First-principles data

compound & system & theory & HOMO energy [eV] & LUMO energy (may be a diffuse state) [eV] & continuum solvation energy [kJ/mol] & dipole moment (about the center of mass) [D] \\
\hline
[Ce(C₈H₄O₄)(H₂O)₈]⁺ dissolved in water & tricapped trigonal prismatic, doublet, ligand bound by 1 carboxyl O; ligand, in any protonation state: phthalate & ωB97M-V/SMD//B3LYP-D4 with no outer waters & -8.936 & 0.330 & -493.2 & 24.18 \\
[TiO(H₃SiO₄)₂(OH)₂]²⁻ anion in water & distorted square pyramidal, singlet, ligand bound by 2 O, protonated at O ×6; ligand, in any protonation state: silicate & ωB97M-V/SMD//B3LYP-D4 with no outer waters & -9.876 & 0.629 & -801.7 & 7.93 \\